Computed values

Q: What does r²SCAN give for Ag6Si2O7 (#12)?
A: The mean Bader charge (Ag) is 0.61 e, the mean Bader charge (Si) is 3.31 e and the mean Bader charge (O) is -1.47 e.

Q: What does r²SCAN+rVV10 give for Pt2AuBi8 (#12)?
A: The formation energy is -0.03 eV/atom.

Task: estimate the r²SCAN result for La2Ir2Zn (C2/c).
Answer: field gradient Vzz (La) 12.3 ×10²¹ V/m², field gradient's asymmetry (La) 0.83, quadrupole coupling size (La) 61.4 MHz, highest NQR line (La) 12.2 MHz, field gradient Vzz (Zn) -8.41 ×10²¹ V/m² and field gradient's asymmetry (Zn) 0.33

Q: What does r²SCAN+U shifted to the HSE06 gap give for Al3CrO6 (#146)?
A: The refractive index at long wavelengths is 1.83, the electronic permittivity is 3.35, the refractive index at 589 nm is 1.85, the birefringence at long wavelengths is 0.011, the birefringence at 589 nm is 0.011 and the Abbe number is 56.

Q: What does r²SCAN+rVV10 give for C15H16ClCuN3O2 (#2)?
A: The energy above hull is 223 meV/atom, the cohesive energy is 4.85 eV/atom and the density is 1.71 g/cm³.

Task: estimate the r²SCAN result for YNiCu (#187).
Answer: resistivity times mean free path along worst axis 13.9 ×10⁻¹⁶ Ω m²

Q: What does r²SCAN+U give for MgMn3CrO8 (#8)?
A: The electrons per atom (filled shells, Mn 3d) is 4.8, the band centre from the valence band top (filled shells, Mn 3d) is -4.80 eV, the electrons per atom (filled shells, Cr 3d) is 4.1, the band centre from the valence band top (filled shells, Cr 3d) is -2.82 eV, the electrons per atom (filled shells, O 2p) is 5.0 and the band centre from the valence band top (filled shells, O 2p) is -4.17 eV.

Q: What does r²SCAN+rVV10 give for La4Ir2Ag (#166)?
A: The reflectance (450 nm) is 37 %, the reflectance (550 nm) is 44 %, the reflectance (633 nm) is 53 % and the reflectance (650 nm) is 54 %.